[r²SCAN] ferroelectric orthorhombic HfO2, S(i), in the lowest form on its migration path (remark: a rival form or path lies close; not checked against measurements): lowest principal value of the elastic dipole (positive if it expands the crystal) (charge -2, Fermi level at the valence band top) = 15.0 eV, middle principal value of the elastic dipole (positive if it expands the crystal) (charge -2, Fermi level at the valence band top) = 29.6 eV, highest principal value of the elastic dipole (positive if it expands the crystal) (charge -2, Fermi level at the valence band top) = 35.3 eV
[r²SCAN] sapphire (Al2O3), F(O)–F(O) pair, in its lowest form at each charge (remark: the pair may not be bound; not checked against measurements): lowest principal value of the elastic dipole (positive if it expands the crystal) (charge +2, Fermi level at the valence band top) = -0.7 eV, middle principal value of the elastic dipole (positive if it expands the crystal) (charge +2, Fermi level at the valence band top) = 2.2 eV, highest principal value of the elastic dipole (positive if it expands the crystal) (charge +2, Fermi level at the valence band top) = 18.0 eV
[DD-r²SCAN] BN in F-43m, C on N's site next to O on N's site, in its lowest form at each charge (remark: not checked against measurements): lowest principal value of the elastic dipole (positive if it expands the crystal) (charge +1, Fermi level at the valence band top) = 3.7 eV, middle principal value of the elastic dipole (positive if it expands the crystal) (charge +1, Fermi level at the valence band top) = 7.4 eV, highest principal value of the elastic dipole (positive if it expands the crystal) (charge +1, Fermi level at the valence band top) = 8.5 eV
[r²SCAN] Si, H(i)–C(Si) pair, in its lowest form at each charge: lowest principal value of the elastic dipole (positive if it expands the crystal) (charge 0) = -11.5 eV, middle principal value of the elastic dipole (positive if it expands the crystal) (charge 0) = -11.5 eV, highest principal value of the elastic dipole (positive if it expands the crystal) (charge 0) = 4.1 eV
[DD-r²SCAN] monoclinic ZnGaInO4 in #10, Si(Ga)–N(O) pair, with its cations ordered, in its lowest form at each charge (remark: not checked against measurements): lowest principal value of the elastic dipole (positive if it expands the crystal) (charge +2, Fermi level at the valence band top) = -3.5 eV, middle principal value of the elastic dipole (positive if it expands the crystal) (charge +2, Fermi level at the valence band top) = 3.0 eV, highest principal value of the elastic dipole (positive if it expands the crystal) (charge +2, Fermi level at the valence band top) = 11.8 eV
[HSE06] bixbyite In2O3, N(O), in its lowest form at each charge (remark: not checked against measurements): lowest principal value of the elastic dipole (positive if it expands the crystal) (charge -1, Fermi level at the valence band top) = 3.4 eV, middle principal value of the elastic dipole (positive if it expands the crystal) (charge -1, Fermi level at the valence band top) = 3.6 eV, highest principal value of the elastic dipole (positive if it expands the crystal) (charge -1, Fermi level at the valence band top) = 4.0 eV
[DD-r²SCAN] cubic Sc2O3 in Ia-3, vacancy of O next to a vacancy of Sc, in its lowest form at each charge (remark: the supercell may bias an open shell's anisotropy; not checked against measurements): lowest principal value of the elastic dipole (positive if it expands the crystal) (charge -2, Fermi level at the valence band top) = 4.8 eV, middle principal value of the elastic dipole (positive if it expands the crystal) (charge -2, Fermi level at the valence band top) = 6.8 eV, highest principal value of the elastic dipole (positive if it expands the crystal) (charge -2, Fermi level at the valence band top) = 12.1 eV
[DD-r²SCAN] β-Si3N4 in #176, P(Si)–B(Si) pair, in its lowest form at each charge (remark: not checked against measurements): lowest principal value of the elastic dipole (positive if it expands the crystal) (charge 0) = -17.8 eV, middle principal value of the elastic dipole (positive if it expands the crystal) (charge 0) = -16.8 eV, highest principal value of the elastic dipole (positive if it expands the crystal) (charge 0) = -15.9 eV